DFT results

| crystal | symmetry | case | theory | N↑ − N↓ in the atom's Voronoi cell [electrons] |
|---|---|---|---|---|
| diamond cubic Si | No. 227 | As–vacancy pair (E center) (VSi–AsSi), charge 0, spin 1/2, about Cs symmetry, nucleus: Si with 4 Si at 2.36 Å, 5.92 Å from the atom with the most spin, mean of 2 alike | DD-PBE0 on HSE06 geometries | 0.016 |